| Compound | Symmetry | Functional | Result |
|---|---|---|---|
| TbMo5ReSe2S6 | P1, #1 | r2SCAN meta-GGA | shear modulus 41.1 GPa; Young's modulus 106 GPa |
| Ir6Sn5Bi | P-62m, #189 | r2SCAN meta-GGA | volume 19.7 Å³ per atom |